First-principles data

Calculations on iPrOH adsorbed on bare TiN(111), ending in Ti (coverage 1.08 per nm², intact) with rev-vdW-DF2 (remark: at best metastable, as a reacted form is lower in r2SCAN+rVV10) yield a shortest O(adsorbate)-Ti(surface) bond length of 2.30 Å.

With rev-vdW-DF2, we obtain for RuO4 adsorbate on a clean TiSi2(001) substrate (C54 phase) (coverage 0.64 per nm², intact) (remark: partly dissociated, with a bond stretched by over 18%; the thin slab distorts; the surface is metastable, as it has a lower form; at best metastable, as a reacted form is lower in r2SCAN+rVV10; a bond of the surface opens) a shortest O(adsorbate)-Ti(surface) bond length of 1.75 Å.

Calculations on EtOH adsorbed on chlorinated rutile TiO2(110), with 2.6 terminal Cl and 2.6 bridging Cl per nm² (coverage 0.87 per nm², intact) with r²SCAN+rVV10 yield a shortest O(adsorbate)-Ti(surface) bond length of 2.07 Å, a shortest H···Cl hydrogen-bond distance (adsorbate O-H donor) of 2.10 Å, a maximum adsorption-induced O–H bond length change of 0.024 Å and a maximum adsorption-induced C–O bond length change of 0.022 Å.